Calculated properties

| Compound | Space group | Functional | Refractive index along the a axis at 589 nm | b-axis refractive index at 589 nm | Refractive index along the c axis at 589 nm |
|---|---|---|---|---|---|
| Rb3Fe2S4 | Pnma | r2SCAN+rVV10 shifted to the HSE06 gap | 2.12 | 2.62 | 2.11 |